Formula, Space group, Method, Result
LiMn2InO4, Cmmm, r2SCAN+U, maximal altermagnetic spin-splitting energy 0.21 eV; average altermagnetic spin splitting 0.044 eV; stabilization energy of the best altermagnetic state over the best non-altermagnetic state 2.8 meV per magnetic atom
triclinic Na4TeO5, P-1, DFT (r2SCAN), total magnetic moment per atom 0.00 Bohr magnetons per atom